{"formula": "[Mn(C₆H₅O₇)(H₂O)₃] in water", "case": "octahedral, quintet, ligand bound by 1 alcohol O and 2 carboxyl O, protonated at carboxyl O; ligand, in any protonation state: citrate", "xc": "ωB97M-V/SMD//B3LYP-D4 with no outer waters", "WBI for Mn–O (ligand alcohol donor)": 0.66, "WBI_min(Mn–O_carboxyl)": 0.22, "WBI_max for Mn–O(carboxyl)": 0.41, "lowest Mn–O(H2O) WBI": 0.16, "largest Mn–O(water) Wiberg bond index": 0.26}